Calculated properties

formula; space group; functional; remark; calculated Eg [eV]
RbDyZnTe3; Cmcm; HSE; 4f levels left out; 2.1
monoclinic CdGaSbO5; #15; HSE; -; 3.4
BeCN2; Cm; r²SCAN+rVV10; -; 2.6
NaIrIn3; Cmmm; r²SCAN; -; 0.0
MgW4O12; P-42m; HSE; -; 0.0
BaPtO2; Cmcm; HSE; -; 1.9
hexagonal FeNi6Zn2; #189; r²SCAN; -; 0.0
RbAu2P; Cmcm; HSE; -; 1.6
tetragonal Y2TiPt3Ge4; #115; r²SCAN; -; 0.0
Rb3Y2NpTe6; C2/m; HSE; -; 1.7
tetragonal MnFe2P; #82; HSE; -; 0.0
monoclinic BaGaPaO5; #15; r²SCAN; -; 3.7
orthorhombic YTe5; #63; r²SCAN+rVV10; -; 0.0
trigonal RbYNiCl6; #149; HSE; -; 4.7
orthorhombic Zr2AuN; #63; r²SCAN; -; 0.0
monoclinic KTlV2O6; #15; r²SCAN; -; 2.7
trigonal FrU(PO4)2; #164; HSE; -; 4.0
monoclinic C6H4AgNO2; #14; HSE; -; 3.7
triclinic C18H24N4O8S2; #2; r²SCAN+rVV10; -; 3.4
ScCoP; P-62m; r²SCAN; -; 0.0
orthorhombic KPdPuSe3; #63; HSE; -; 0.0
monoclinic K2CuF8; #12; HSE; -; 2.3
trigonal Ba3BiZr2O9; #164; HSE; -; 0.7
CsLiPuBr6; P-31c; HSE; -; 2.2